DFT results

HSE06 predicts that In$_{6}$PN$_{4}$Sb [P3m1, no. 156] has an electronic DOS in a window of about ±0.4 eV centered on the Fermi energy of 0.109 states/eV per atom.
HSE06 predicts that TlZnInCl$_{6}$ [P312, no. 149] has a volume of 30 Å³/atom.
PBEsol predicts that Cu2CdSiSe2Te2 [C2] has a calculated direct band gap of 0.311 eV.
PBEsol gives InSeF [P6$_{3}$mc, no. 186] (remark: doubtful: the cell is unstable against strain in DFT) a C$_{11}$ of 70.61 GPa, a C$_{12}$ of 104.2 GPa, a C$_{13}$ of 58.37 GPa, a C$_{33}$ of 113.1 GPa and a C$_{44}$ of 26.14 GPa.
TPSS gives CdScAsSe [R3m] a ΔH$_{f}$ of -0.8 eV per atom.
PBEsol gives Ga$_{4}$BAs$_{3}$Sb$_{2}$ [R3m, no. 160] a volume of 23 Å³/atom.
mBJ predicts that GaAl$_{2}$As$_{2}$Sb [Pm, no. 6] has an electron band mass of 0.31 m0.
LDA gives AgCuTlInS$_{4}$ [I$\bar{4}$, no. 82] a volume of 22 Å³/atom.